Simulation summary

| Compound | Symmetry | Theory | Remark | ε(0) | experimental value |
|---|---|---|---|---|---|
| LiBaH3 | Pm-3m, cubic | LDA | - | 13.1 | - |
| TiSiO4 | Pmc21, orthorhombic | PBEsol | - | 5.2 | Ti0.5Si0.5O2 (alloy): static permittivity = 23 (sol-gel film calcined at 600 C, 0.5 kHz to 13 MHz, approximate) |
| thortveitite-type Sc2Si2O7 | - | PBEsol | - | 10.4 | - |
| Zn2SnSiN4 | Pc, monoclinic | PBEsol | - | 11.0 | - |
| RbO | Immm, orthorhombic | PBEsol | - | 6.1 | - |
| ilmenite-type ZnSnO3 | R-3, rhombohedral | PBE | - | 15.9 | - |
| alpha-BeI2 | Ibam | r2SCAN+D3(BJ) | - | 4.6 | - |
| Li2PtH4 | I4/mmm | PBE | - | 10.4 | - |
| Rb2AgSb | Cmcm, orthorhombic | PBEsol | doubtful | 11.6 | - |
| CaZrO3 | P3m1 | LDA | - | 17.7 | CaZrO3 (Pnma): static permittivity = 31 (commercial dielectric ceramic grade, microwave, about 4 GHz) |
| ScYO3 | R3c | LDA | - | 17.4 | ScYO3 (amorphous): static permittivity = 17 (film) |
| MgZnCdO3 | Cm, monoclinic | r2SCAN | doubtful | 8.4 | - |